Formula; Symmetry; System; experiment; Method; Remark; Result
rocksalt InN; -; -; -; revPBE; doubtful; density of states within about 0.2 eV of the Fermi level 0.014 states/eV per atom
trigonal H2NiO2; P-3m1, No. 164; neutral point defect V_{O}, under +0.75% of biaxial strain in the (0001) plane, 45-atom cell; H2NiO2 (P-3m1): optical gap 3.7 eV (approximate, p-type, discharged electrode material, optical absorption); rev-vdW-DF2; -; "calculated widest gap near the Fermi level 0.500 eV; calculated gap between filled and empty levels 0.500 eV"